{"compound": "MoO3 adlayer on the Mo(321) surface", "system": "1.11 nm² cell", "method": "optB88-vdW//rev-vdW-DF2", "remark": "not checked against measurements; at best metastable in rev-vdW-DF2", "average E_ads at 5.4 adsorbates/nm², negative for exothermic adsorption [eV]": -6.43}